We ran harmonic transition-state theory on optB88-vdW//rev-vdW-DF2 on the reaction SiHI2* → SiI2* + H* on Si-terminated tetragonal WSi2(112) (remark: the same calculation in rev-vdW-DF2 missed its lab check on barriers; a pose with a barely broken bond is lower; no saddle, as the path falls straight to the products) and found that its log10 of the reverse reaction rate per site in s⁻¹ at unit coverages and 300 °C is 5.9.
When the reaction CCHC* → CHC* + C* on Si/Ti-terminated C54-TiSi2(131) (axes a < b < c) is calculated with harmonic transition-state theory on RPBE//rev-vdW-DF2 (remark: the surface itself rearranges; the barrier may be too low, as DFT didn't follow the whole path), the log10 of the reverse reaction rate per site in s⁻¹ at unit coverages and 300 °C is 5.7.
We ran harmonic transition-state theory on RPBE//rev-vdW-DF2 on the reaction AlCpI2* → AlCpI* + I* on Al-terminated θ-CuAl2(001) and found that its log10 of the reverse reaction rate per site in s⁻¹ at unit coverages and 300 °C is 11.5 and its log10 of the fraction of gas-phase collisions with the surface that lead to reaction at 300 °C is 0.0.
When *MoF$_{2}$ → *MoF + *F on Mo(110) predosed with carbon to 10.7 atoms nm⁻² (1.12 nm² cell) is calculated with harmonic transition-state theory on r2SCAN+rVV10//rev-vdW-DF2 (remark: the same calculation in rev-vdW-DF2 missed its lab check on clean surfaces' barriers; the surface itself rearranges; the layer rearranges into a lower form than its reference; the layer has a lower arrangement that the search missed; the layer rearranges into a higher form than its reference, and a lower one may exist; may include a further rebuilding of the surface; the saddle is mainly another motion than the bond's breaking), the log10 of the reverse reaction rate per site in s⁻¹ at unit coverages and 300 °C is 11.1.
We ran harmonic transition-state theory on rev-vdW-DF2 on HCHO* dissociation to CH$_{2}$* + O* on Si-terminated PtSi(011) (cell axes ordered b < a < c) (remark: this method missed its lab check on barriers; the surface itself rearranges) and found that its log10 of the reverse reaction rate per site in s⁻¹ at unit coverages and 300 °C is 5.8.
When the reaction Al(EtCp)(CH3)2* → Al(CH3)2* + (EtCp)* on Al/Ni-terminated NiAl(110) is calculated with harmonic transition-state theory on rev-vdW-DF2 (remark: this method missed its lab check on barriers; no saddle was found on the path), the log10 of the reverse reaction rate per site in s⁻¹ at unit coverages and 300 °C is 8.8 and the log10 of the fraction of gas-phase collisions with the surface that lead to reaction at 300 °C is 0.0.
When the reaction SiH4* + Cl* → SiH3* + HCl* on Co/Si-terminated CoSi(100) precovered with 8.5 Cl per nm² (1.17 nm² cell) is calculated with harmonic transition-state theory on rev-vdW-DF2 (remark: this method missed its lab check on clean surfaces' barriers; the surface itself rearranges; the barrier may be too high, as the path starts above the reactants' lowest state; the layer rearranges into a higher form than its reference, and a lower one may exist), the log10 of the reverse reaction rate per site in s⁻¹ at unit coverages and 300 °C is -7.1.
We ran harmonic transition-state theory on r2SCAN+rVV10//rev-vdW-DF2 on the splitting of RuH$_{2}$(PF$_{3}$)$_{4}$* into RuH$_{2}$(PF$_{3}$)$_{3}$* and PF$_{3}$* on the RuAl(100) surface with aluminum as the outermost layer (remark: the same calculation in rev-vdW-DF2 missed its lab check on barriers; an adsorbate has partly split; only an estimate, as no saddle converged) and found that its log10 of the reverse reaction rate per site in s⁻¹ at unit coverages and 300 °C is -5.8.